First-principles data

Within DFT (LDA), Ga/F co-doped SrZrO3 perovskite (1 Ga replacing Zr and 1 F replacing O per 8 f.u.) (most favorable arrangement found, cell and ions relaxed, space group P1, referred to pseudo-cubic axes a ≤ b ≤ c) (remark: not checked against measurements) is found to have a lattice parameter a of 4.027 angstrom, a cell parameter along the b axis of 4.030 angstrom, a unit-cell dimension c of 4.049 angstrom, a volume per f.u. of 65.70 Å³, an average bond angle at anions shared by neighboring octahedra of 155.2 degrees and a maximum deviation of the cell angles from 90° of 0.4 degrees.
an anatase cell of 16 TiO2 units with 1 In and 1 P occupying Ti positions (lowest-energy config. found, stress = 0, SG Pm, ideal anatase axes a ≤ b) was studied in DFT (LDA) (remark: not checked against measurements), where its lattice parameter a equals 3.689 angstrom, its cell parameter along the b axis equals 3.789 angstrom, its unit-cell dimension c equals 9.666 angstrom, its volume per f.u. equals 33.78 Å³ and its maximum deviation of the cell angles from 90° equals 0.1 degrees.
layered hexagonal (held flat) AlN with Mg on 8.33% of the cation sites and Zr on 8.33% of the cation sites (clamped to the wurtzite phase's (0001) plane at -2% biaxial strain, one quasi-random Al40Mg4Zr4N48 cell) was studied in DFT (LDA) (remark: not checked against measurements), where its lattice parameter a equals 3.095 angstrom and its cell length c equals 4.545 angstrom.
AlN with 6.25% cation-site Hf doping compensated by 2.08% cation-site vacancies in the layered-hexagonal (h-BN-type) phase, layers held planar (on a wurtzite-phase (0001) template at +2% epitaxial strain, single quasirandom Al44Hf3N48 supercell) was studied in DFT-PBEsol (remark: not checked against measurements), where its lattice parameter a equals 3.210 angstrom and its cell length c equals 4.370 angstrom.
Within r2SCAN+rVV10, perovskite-phase BaTiO3 with 1 bismuth and 1 lithium co-substituted for barium in every 8 formula units (most stable configuration found, fully relaxed, P4mm symmetry, pseudocubic a ≤ b ≤ c) (remark: not checked against measurements) is found to have a lattice parameter a of 3.934 angstrom, a cell parameter along the b axis of 3.934 angstrom, a unit-cell dimension c of 4.124 angstrom, a volume per f.u. of 63.82 Å³ and an average bond angle at anions shared by neighboring octahedra of 170.4 degrees.
rock salt AlN with Mg on 8.33% of the cation sites and V on 4.17% of the cation sites (stress-free, one quasi-random Al42Mg4V2N48 cell) was studied in DFT (LDA) (remark: not checked against measurements), where its lattice parameter a equals 4.038 angstrom.
Within DFT (LDA), an anatase cell of 16 TiO2 units with 1 Nd and 1 Ta occupying Ti positions (lowest-energy config. found, stress = 0, SG Pm, ideal anatase axes a ≤ b) (remark: not checked against measurements) is found to have a lattice parameter a of 3.748 angstrom, a cell parameter along the b axis of 3.766 angstrom, a unit-cell dimension c of 9.863 angstrom, a volume per f.u. of 34.81 Å³ and a maximum deviation of the cell angles from 90° of 0.7 degrees.
TiO2:Sb,N (rutile, 1 Sb_Ti + 1 N_O in 16 f.u.) (most favourable arrangement found, vanishing stress tensor, Fmm2, reference rutile cell axes with a ≤ b) was studied in DFT (LDA) (remark: not checked against measurements), where its lattice parameter a equals 4.563 angstrom, its cell parameter along the b axis equals 4.563 angstrom, its unit-cell dimension c equals 2.938 angstrom, its volume per f.u. equals 30.59 Å³ and its maximum deviation of the cell angles from 90° equals 0.2 degrees.
zinc blende AlN with Li on 12.5% of the cation sites and Ta on 12.5% of the cation sites (stress-free, one quasi-random Al36Li6Ta6N48 cell) was studied in DFT-PBEsol (remark: not checked against measurements), where its lattice parameter a equals 4.451 angstrom.
GaN:Ca (rock salt, 18.8 cation% Ca, 6.25% of N sites vacant for charge compensation) (σ = 0, single SQS configuration, Ga39Ca9N45) was studied in DFT-PBEsol (remark: not checked against measurements), where its lattice parameter a equals 4.427 angstrom.
Within DFT-PBEsol, wurtzite-type ZnO containing In at 8.33% of cation sites and charge-balancing cation vacancies at 4.17% of cation sites (σ = 0, single SQS configuration, Zn42In4O48) (remark: not checked against measurements) is found to have a lattice parameter a of 3.269 angstrom and a cell length c of 5.199 angstrom.
tungsten(IV) selenide (WSe2) (space group P6_3/mmc, no. 194) (2H-type stacking) was studied in rev-vdW-DF2, where its lattice parameter a equals 3.304 angstrom and its cell length c equals 13.230 angstrom.